Li6PdBr8 in Immm, orthorhombic was studied in DFT (r2SCAN), where its average volume per atom equals 22.5 Å3/atom.